Simulation summary

compound; theory; remark; E_form [eV per atom]
amorphous As26Se55.5S18.5; r²SCAN+D3; a learned potential made the glass; 0.0158
amorphous Ge₂₆Si₁₇Te₂₂.₂Se₃₄.₈ (at.%); r²SCAN+D3; a learned potential made the glass; -0.132
amorphous Al₂O₃–SiO₂ (43.9 mol% Al₂O₃, 56.1 mol% SiO₂); r²SCAN; a learned potential made the glass; -3.021
amorphous SiO₂–Ta₂O₅–TiO₂ (74.1 mol% SiO₂, 17.6 mol% Ta₂O₅, 8.2 mol% TiO₂); r²SCAN; a learned potential made the glass; -2.941